Computed values

With r²SCAN+rVV10, we obtain for sodium zinc orthosilicate (Pc, No. 7) a K_0 of 87 GPa.
Calculations on a neutral O monovacancy in TiAcO3 (I4/mcm, No. 140) (in the oxygen-rich limit) with r²SCAN yield an E_f of 6.32 eV.
Calculations on an Ac3AsSe3(11-20) slab (R3c, No. 161) with r²SCAN yield an IP of 4.62 eV.
Calculations on an α-lithium gallium oxide(10-14) slab with r²SCAN yield an IP of 6.05 eV.
With r²SCAN, we obtain for MgAg2SeI2 (Cmc2_1, No. 36) a net spin moment of 0.00 μB per atom.
With r²SCAN, we obtain for a Be27PoS26(110) slab (F-43m, No. 216) a surface energy per unit area of 0.62 J/m2.
Calculations on a Sr8K2Te9(001) slab (P4/nmm, No. 129) with r²SCAN+rVV10 (remark: from the mean of two faces 1.8 eV apart) yield an electron affinity at the semilocal level of 1.73 eV and an E_vac − E_VBM (semilocal DFT) of 3.68 eV.
Calculations on He at an interstitial site in NaSi2N3 (Cmc2_1, No. 36) with r²SCAN yield an E_bind (single He interstitial) of -1.62 eV, a ΔV_rel(He_i) of 3.0 Å³ and a ΔM_tot of the cell on adding one He atom of 0.00 μ_B.
With rev-vdW-DF2, we obtain for Y2C3I (C2/m, No. 12) an average volume per atom of 19.0 Å3/atom.
Calculations on Ru9Zn7Sb8 (Fm-3m) with r²SCAN yield a G-modulus of 77 GPa and an elastic modulus (E) of 197 GPa.
Calculations on a Mo3Ti2HfC6(10-12) slab (P6_322, No. 182) with r²SCAN yield a surface energy per unit area of 3.00 J/m2.
With r²SCAN+rVV10, we obtain for a Ni3Th(0001) slab (R-3m, No. 166) (ISPIN = 1) a work function φ of 3.31 eV.
With r²SCAN, we obtain for the (010) surface of Zn20Al19Sb3As20S18 (Cm) (remark: may be polar) a surface energy per unit area of 0.63 J/m2.
Calculations on a Ni5Ti4Sb5(110) slab (I-4, No. 82) (ISPIN = 1) with r²SCAN yield a surface energy per unit area of 1.51 J/m2.
With r²SCAN, we obtain for interstitial H in zinc-blende CdTe (F-43m) an E_bind (single H interstitial) of -1.96 eV, a ΔV_rel(H_i) of 19.2 Å³ and a ΔM_tot of the cell on adding one H atom of 0.73 μ_B.
With r²SCAN+rVV10, we obtain for Ge7SiO16 (Cmmm, No. 65) a G-modulus of 157 GPa and an elastic modulus (E) of 394 GPa.
With r²SCAN, we obtain for L12 triiron aluminide (Pm-3m, No. 221) an average volume per atom of 12.1 Å3/atom.
Calculations on Sn3Ni4Zr3 (I-4m2, No. 119) (elements: metals) with r²SCAN (remark: another defect is cheaper) yield a lowest antisite pair formation energy of 3.40 eV.
With r²SCAN, we obtain for Al2MgCaLi2N4 (P2_1/c, No. 14) a K_0 of 116 GPa.
Calculations on AlY4N3 (P6_3/mmc, No. 194) with r²SCAN yield a density of 5.05 g/cm³, a formation energy with respect to competing phases of 86 meV/atom, a cohesive energy of the solid of 5.82 eV atom⁻¹ and a Fermi-level density of states of 0.25 per eV per atom.
With r²SCAN+U+rVV10, we obtain for H9O49PbFe5S12 (P1, No. 1) an average volume per atom of 12.0 Å3/atom.
With r²SCAN+rVV10, we obtain for ZrAgCsTe2S (P2_1/m, No. 11) a G-modulus of 20 GPa and an elastic modulus (E) of 49 GPa.
Calculations on Rh4DyCsGe4 (P4/mmm, No. 123) with a learned potential, on slabs that it relaxed and DFT didn't yield a ⟨γ⟩_Wulff (MLIP-relaxed slabs, not DFT-relaxed) of 0.84 J/m2, an area fraction of the dominant facet family in the Wulff shape (MLIP-relaxed slabs, no DFT relaxation) of 54 %, an equilibrium morphology flatness from MLFF-optimised slabs without DFT re-optimisation of 2.81, an equilibrium morphology elongation (slabs optimised with an ML potential, not with DFT) of 1 and a sphericity of the equilibrium crystal shape from slabs relaxed with a machine-learning potential rather than DFT of 0.79.
Calculations on Ga3O4F (P-3, No. 147) with r²SCAN+rVV10 yield a heat of formation of -2.24 eV atom⁻¹.
Calculations on Be2GeSiN4 (Pmc2_1, No. 26) with r²SCAN yield a heat of formation of -1.07 eV atom⁻¹.
Calculations on a GaCu5Si2Se8(010) slab (P1, No. 1) with r²SCAN (remark: may be polar) yield a surface energy per unit area of 0.40 J/m2.
Calculations on B20 ruthenium monosilicide with r²SCAN yield a density of 8.24 g/cm³, a formation energy with respect to competing phases of -77 meV/atom and a cohesive energy of the solid of 6.14 eV atom⁻¹. Experimentally, it has a density of 8.3 g/cm³ (cubic, T^4).
With r²SCAN, we obtain for Al3CuTa2 (P6_3/mmc, No. 194) an average volume per atom of 14.9 Å3/atom.
Calculations on YMg5Ge (I4/mmm) with r²SCAN yield a net spin moment of 0.00 μB per atom.
With GW (G₀W₀@r²SCAN), we obtain for CsMgVO4 (Pnma) (start: r²SCAN) a calculated energy band gap of 6.83 eV.
Calculations on MgB2C2 (Cmce, No. 64) with r²SCAN+rVV10 yield a heat of formation of -0.23 eV atom⁻¹.
With r²SCAN, we obtain for N at an interstitial site in Ga2Ca5 (C2/c, No. 15) a ΔM_tot of the cell on adding one N atom of 2.71 μ_B.